Crystal  Space group  Theory  Result
Fe2TiO5  C2/c  r2SCAN+U  iron 3d occupation number per atom 5.7; iron 3d band centre (filled states only, valence band top at zero) -5.44 eV; titanium 3d occupation number per atom 1.9; titanium 3d band centre (filled states only, valence band top at zero) -3.47 eV; oxygen 2p occupation number per atom 5.1; oxygen 2p band centre (filled states only, valence band top at zero) -2.69 eV
In4SbSe3  I4/mmm  r2SCAN+rVV10  indium 5s occupation number per atom 1.3; occupied In 5s band center relative to the Fermi level -4.94 eV; indium 5p occupation number per atom 1.5; antimony 5s occupation number per atom 1.5; occupied Sb 5s band center relative to the Fermi level -9.62 eV; antimony 5p occupation number per atom 3.5
Y5Si2As2  Cmce  r2SCAN  yttrium 4d occupation number per atom 2.1; occupied Y 4d band center relative to the Fermi level -2.55 eV; silicon 3p occupation number per atom 3.1; occupied Si 3p band center relative to the Fermi level -2.54 eV; arsenic 4s occupation number per atom 1.5; occupied As 4s band center relative to the Fermi level -11.23 eV
Ti2Ni5Ir  Pbam  r2SCAN  titanium 3d occupation number per atom 2.9; occupied Ti 3d band center relative to the Fermi level -2.79 eV; nickel 3d occupation number per atom 8.8; occupied Ni 3d band center relative to the Fermi level -2.06 eV; iridium 5d occupation number per atom 8.1; occupied Ir 5d band center relative to the Fermi level -3.49 eV
SrLaAgSe3  Pnma  r2SCAN+rVV10  silver 4d occupation number per atom 9.8; silver 4d band centre (filled states only, valence band top at zero) -3.76 eV; lanthanum 5d occupation number per atom 1.9; lanthanum 4f occupation number per atom 0.2; lanthanum 4f band centre (filled states only, valence band top at zero) -1.09 eV; selenium 4p occupation number per atom 4.9
Zr2Co  I4/mcm  r2SCAN  zirconium 4d occupation number per atom 3.1; occupied Zr 4d band center relative to the Fermi level -1.76 eV; cobalt 3d occupation number per atom 7.8; occupied Co 3d band center relative to the Fermi level -2.15 eV
RbTlHfBr6  P-31c  r2SCAN+rVV10  bromine 4p occupation number per atom 5.4; bromine 4p band centre (filled states only, valence band top at zero) -1.47 eV
InHf2(PO4)3  R-3c  r2SCAN  indium 5s occupation number per atom 1.9; indium 5s band centre (filled states only, valence band top at zero) -0.84 eV; indium 5p occupation number per atom 0.4; indium 5p band centre (filled states only, valence band top at zero) -3.60 eV; hafnium 5d occupation number per atom 1.7; hafnium 5d band centre (filled states only, valence band top at zero) -4.76 eV
hollandite KCr4O8  -  r2SCAN+U  potassium 3p occupation number per atom 6.0; occupied K 3p band center relative to the Fermi level -13.09 eV; chromium 3d occupation number per atom 4.0; occupied Cr 3d band center relative to the Fermi level -3.39 eV; oxygen 2p occupation number per atom 4.9; occupied O 2p band center relative to the Fermi level -3.98 eV
BaRhSb2  Cmcm  r2SCAN+rVV10  barium 5p occupation number per atom 6.0; occupied Ba 5p band center relative to the Fermi level -13.57 eV; rhodium 4d occupation number per atom 8.5; occupied Rh 4d band center relative to the Fermi level -2.54 eV; antimony 5s occupation number per atom 1.7; occupied Sb 5s band center relative to the Fermi level -9.58 eV
EuMnI4  P2/m  r2SCAN+U+rVV10  europium 5d occupation number per atom 1.4; europium 4f occupation number per atom 7.0; europium 4f band centre (filled states only, valence band top at zero) -0.12 eV; manganese 3d occupation number per atom 5.2; manganese 3d band centre (filled states only, valence band top at zero) -6.03 eV; iodine 5p occupation number per atom 5.4
Rh3Zn3Ga  Cmmm  r2SCAN  rhodium 4d occupation number per atom 8.7; occupied Rh 4d band center relative to the Fermi level -2.29 eV; zinc 3d occupation number per atom 10; occupied Zn 3d band center relative to the Fermi level -6.99 eV; gallium 4s occupation number per atom 1.3; occupied Ga 4s band center relative to the Fermi level -6.94 eV
allabogdanite (Fe2P)  Pnma  r2SCAN  iron 3d occupation number per atom 6.9; occupied Fe 3d band center relative to the Fermi level -2.60 eV; phosphorus 3p occupation number per atom 3.8; occupied P 3p band center relative to the Fermi level -5.69 eV
La3Cu4Ge4  Immm  r2SCAN  lanthanum 5d occupation number per atom 2.3; occupied La 5d band center relative to the Fermi level -2.49 eV; lanthanum 4f occupation number per atom 0.2; occupied La 4f band center relative to the Fermi level -1.67 eV; copper 3d occupation number per atom 9.7; occupied Cu 3d band center relative to the Fermi level -2.87 eV
CsFe(SO4)2  P-3  r2SCAN+U  cesium 5p occupation number per atom 6.0; cesium 5p band centre (filled states only, valence band top at zero) -5.33 eV; iron 3d occupation number per atom 5.6; iron 3d band centre (filled states only, valence band top at zero) -5.83 eV; sulfur 3p occupation number per atom 1.2; sulfur 3p band centre (filled states only, valence band top at zero) -6.02 eV
BaSeO3  P21/m  r2SCAN  barium 5p occupation number per atom 5.9; barium 5p band centre (filled states only, valence band top at zero) -10.49 eV; selenium 4p occupation number per atom 2.2; selenium 4p band centre (filled states only, valence band top at zero) -4.67 eV; oxygen 2p occupation number per atom 5.0; oxygen 2p band centre (filled states only, valence band top at zero) -2.30 eV
LaAgAu2Al2  P-3m1  r2SCAN  lanthanum 5d occupation number per atom 2.1; occupied La 5d band center relative to the Fermi level -2.30 eV; lanthanum 4f occupation number per atom 0.2; occupied La 4f band center relative to the Fermi level -2.05 eV; silver 4d occupation number per atom 9.8; occupied Ag 4d band center relative to the Fermi level -5.42 eV
C30H22Cl2CuN2O12  P-1  r2SCAN+rVV10  nitrogen 2p occupation number per atom 4.1; nitrogen 2p band centre (filled states only, valence band top at zero) -6.06 eV; hydrogen 1s occupation number per atom 0.6; hydrogen 1s band centre (filled states only, valence band top at zero) -6.00 eV; copper 3d occupation number per atom 9.3; copper 3d band centre (filled states only, valence band top at zero) -1.91 eV
SmMn4Al8  I4/mmm  r2SCAN  samarium 5d occupation number per atom 2.5; occupied Sm 5d band center relative to the Fermi level -2.50 eV; manganese 3d occupation number per atom 5.8; occupied Mn 3d band center relative to the Fermi level -2.42 eV; aluminum 3p occupation number per atom 2.3; occupied Al 3p band center relative to the Fermi level -3.59 eV
C24H26Cl2CoN4O16  P-1  r2SCAN+rVV10  carbon 2p occupation number per atom 2.6; carbon 2p band centre (filled states only, valence band top at zero) -5.73 eV; oxygen 2p occupation number per atom 4.6; oxygen 2p band centre (filled states only, valence band top at zero) -4.87 eV; chlorine 3p occupation number per atom 1.4; chlorine 3p band centre (filled states only, valence band top at zero) -9.27 eV
SrAg2PbCl8  P-1  r2SCAN+rVV10  silver 4d occupation number per atom 9.5; silver 4d band centre (filled states only, valence band top at zero) -3.32 eV; lead 6s occupation number per atom 2.0; lead 6s band centre (filled states only, valence band top at zero) -6.34 eV; lead 6p occupation number per atom 1.2; chlorine 3p occupation number per atom 5.5
ZnAlCr4S8  F-43m  r2SCAN  zinc 3d occupation number per atom 10; occupied Zn 3d band center relative to the Fermi level -8.25 eV; aluminum 3p occupation number per atom 1.6; chromium 3d occupation number per atom 4.7; occupied Cr 3d band center relative to the Fermi level -3.54 eV; sulfur 3p occupation number per atom 4.8
Ti6IrZn5  Cmmm  r2SCAN  titanium 3d occupation number per atom 3.1; occupied Ti 3d band center relative to the Fermi level -1.87 eV; iridium 5d occupation number per atom 8.0; occupied Ir 5d band center relative to the Fermi level -3.87 eV; zinc 3d occupation number per atom 9.9; occupied Zn 3d band center relative to the Fermi level -7.62 eV
Tl2HgCl2  Cmcm  r2SCAN+rVV10  thallium 6s occupation number per atom 1.9; thallium 6s band centre (filled states only, valence band top at zero) -4.65 eV; thallium 6p occupation number per atom 0.9; mercury 5d occupation number per atom 10; mercury 5d band centre (filled states only, valence band top at zero) -6.01 eV; chlorine 3p occupation number per atom 5.4